Computed values

Within GGA-PBEsol, ordered In0.625Sc0.375N [P-42m] is found to have an energy relative to the Cmm2 order of 3.222 meV/atom. Within BLYP, Nb4CN3 [Amm2] (ordered, space group Amm2) (remark: doubtful: it includes the strain energy of another functional's geometry) is found to have an energy relative to the Cmm2 order of -2.203 meV/atom.